Ti3Ag (space group Pm-3n) was studied in WC, where its energy of formation equals -0.03 eV/atom. Ni2GaAs (nickel gallium arsenide) (space group Pmc21, #26) (strained +4.5% in shear between [010] and [001]) was studied in vdW-DF-C09, where its density of states within about 0.2 eV of the Fermi level equals 0.382 states/eV per atom. Within revPBE, intermetallic PtCu (space group Pm-3m, #221) is found to have a density of states within about 0.2 eV of the Fermi level of 1.055 states/eV per atom and a mean Fermi velocity of 3.097 10⁵ m/s. Within LDA, RbAgO (rubidium silver oxide) (space group P4/nmm, #129) (remark: without LO-TO splitting) is found to have a top optical phonon of 600 cm-1. Within PBE, ordered Sn0.5Ge0.3Si0.2 (space group Cm, #8) (under biaxial strain of +0.5% in the (001) plane) is found to have a longest distance from Sn to its first shell of neighbours of 2.866 Å and a strain normal to the (001) plane of -0.355 %. corundum-type In2O3 (space group R-3c) (+3% shear strain between [1-100] and [0001]) was studied in PET-MAD-S 1.6 (machine-learned potential), where its energy relative to the unstrained cell equals 2.377 meV/atom and its shear stress equals 1.988 GPa. ordered InSe0.75S0.25 (space group P3m1, #156) was studied in r2SCAN+D3(BJ), where its bulk modulus equals 29 GPa. Ti6GaAs (titanium gallium arsenide) (space group P-6m2, #187) was studied in PBEsol, where its volume equals 15.5 Å³/atom. Zn2PbGeO6 (space group R3, #146) was studied in PBE (remark: doubtful: the gap is so narrow that the bands may be inverted), where its hole mass (harmonic mean over directions) equals 2.101 m_e. SnBiSbTe4 (space group R3m, #160) was studied in rVV10 (remark: doubtful: the gap is so narrow that the bands may be inverted), where its mean electron mass equals 0.11 m_e. Sn4S5Se3 (space group R3m) (+1.6% biaxial strain in the (0001) plane) was studied in GLLB-SC (remark: doubtful), where its hole mass (harmonic mean over directions) equals 0.735 m_e. intermetallic Ta2MoHg (space group Fm-3m, #225) was studied in PET-MAD-S 1.6 (machine-learned potential), where its volume equals 17.8 Å³/atom. CdGeS2 (space group I4/mcm, #140) (under biaxial strain of +3.6% in the (001) plane) was studied in LDA, where its density of states at the Fermi level equals 0.353 states/eV per atom. CsCl-type CaHg (space group Pm-3m) was studied in PBE+D3, where its energy of formation equals -0.56 eV/atom. In the lab, CaHg (Pm-3m) shows a formation enthalpy of -0.589 eV/atom (298 K, Knudsen effusion mass spectrometry). Within PBE, GaB2AsSb2 (space group P3m1, #156) is found to have a bulk modulus of 70 GPa. Within vdW-DF, Cu4CoPtNi2 (space group P4/mmm) (remark: doubtful: it includes the strain energy of another functional's geometry) is found to have an energy of formation of 0.11 eV/atom.